Computed values

[r2SCAN] a-InGaZnO4 (cooling rate 270 K/ps), Ga atom (bonded to 4 O; 2.50 Å from the defect) at interstitial H (charge -1; as H on metal; nearest metals Ga at 1.7 Å, Ga at 1.8 Å, Ga at 2.5 Å, In at 2.8 Å and Ga at 3.2 Å) (remark: such values missed their lab check; a learned potential made the glass; usually not the lowest form at this charge; includes a lasting rearrangement of the glass): quadrupole coupling C_Q of ⁷¹Ga = 19.2 MHz, field-gradient asymmetry η = 0.56
[r2SCAN with semicore states] glassy Ga2O3, Ga atom (bonded to 4 O at 1.85 to 1.88 Å), quenched structure 2, no defects (remark: such values missed their lab check; a learned potential made the glass): quadrupole coupling C_Q of ⁷¹Ga = -12.1 MHz